Calculated properties

| Formula | Space group | System | Theory | Remark | Result |
|---|---|---|---|---|---|
| MoTe2 | - | sheet, +6% biaxial strain in its plane | PBE | - | E_vac − E_VBM 5.0 eV |
| HfSnVTe6 | No. 156 | - | optB88-vdW | - | electronic density of states near the Fermi level (within about 0.2 eV) 0.594 states/eV per atom; degree of spin polarisation around EF 43.75 %; largest on-site spin moment 1.779 Bohr magnetons |
| VMoN2 | No. 187 | -1.5% equibiaxial strain in (0001) | PET-OMAD-S (machine-learned potential) | - | average volume per atom 9 A^3/atom |
| InAlP2 | No. 160 | uniaxial strain ∥ [11-20]: +1.2% | SevenNet-l3i5 (machine-learned potential) | - | average volume per atom 24 A^3/atom |
| CrAl4B10 | P6/mmm | - | PBE | - | unit-cell parameter a 2.994 Å; unit-cell edge length c 16.21 Å |
| In3Ga2N4As | No. 44 | - | PBE | doubtful: it includes the strain energy of another functional's geometry | formation energy from the elements 0.0 eV per atom |
| CuAlCl4 | No. 10 | uniaxial strain ∥ [100]: -1.2% | HSE06 | doubtful: it includes the strain energy of another functional's geometry | strain energy 2.643 meV per atom |
| Ge7Si9 | No. 6 | +2.4% equibiaxial strain in (010) | PET-OMat-S (machine-learned potential) | - | average volume per atom 23 A^3/atom |
| Nb2Si3C5 | No. 160 | under 2 GPa | PBEsol | - | electronic density of states near the Fermi level (within about 0.2 eV) 0.245 states/eV per atom |
| Cu2InGaS4 | No. 82 | - | PBEsol | - | average volume per atom 20 A^3/atom |
| NiAl7 | No. 187 | - | PET-OMat-S (machine-learned potential) | - | formation energy from the elements -0.1 eV per atom |
| paraelectric LiNbO3 | - | - | SevenNet-0 (machine-learned potential) | - | elastic constant C44 77.15 GPa |